Computed values

At the DFT-HSE06 level, IrSr2 [C2/m] shows a vt (polycrystal) of 1.496 km/s and a Debye temperature ΘD from the average sound velocity of 156.0 K.
According to PET-MAD-S 1.6 (machine-learned potential), AlAs2Ga2P [Imm2] has a ΔEf of -0.53 eV atom⁻¹.
At the DFT-PBEsol level, Ba2AlO4 [I4/mmm] shows a C33 of 158.5 GPa, a C44 of 39.00 GPa, a VRH Poisson's ratio of 0.308, a polycrystalline P-wave velocity of 5.100 km/s, a vt (polycrystal) of 2.684 km/s and a Debye temperature ΘD from the average sound velocity of 368.4 K.
According to HISS, Ru4CoAu4 [I4/mmm] (-3.6% biaxial strain in the (100) plane, other dimensions held) has a magnetization M of 1.12 μB/atom.
At the DFT (LDA) level, LaMnNSi [P4/nmm] (FM) shows a magnetization M of 0.29 μB/atom.
According to DFT-r2SCAN, Hf2Ni4Si4Zr [Immm] (under uniaxial strain of +2% in the [001] direction) has a cell volume per atom of 14.1 Å³/atom.
At the DFT-r2SCAN level, O12Sc6Te [R-3] (remark: doubtful) shows a hole effective mass (harmonic mean over directions) of 1.540 m_e.
At the DFT (LDA) level, Pb5SnTe6 [C2/m] shows a cell volume per atom of 32.3 Å³/atom.
At the vdW-DF-cx level, AgPd2 [I4/mmm] shows a cell volume per atom of 15.4 Å³/atom.
At the PET-OMat-S (machine-learned potential) level, CuGa2Te4Tl [I-42m] shows a lowest zone-center optical phonon frequency (negative if imaginary) of 20.18 cm^-1.
According to DFT-r2SCAN, CNTi2 [P-3m1] has a calculated density of 5.102 g/cc, a mean nearest-neighbour distance of 2.122 Å, a lattice constant a of 2.992 Å, a c of 15.33 Å and an avg. NN distance at the Ti site (6 neighbors) of 2.149 Å.
At the DFT-r2SCAN level, AgCuMn4Pt2 [C222] (under biaxial strain of +2% in the (001) plane) shows a magnetization M of 0.00 μB/atom.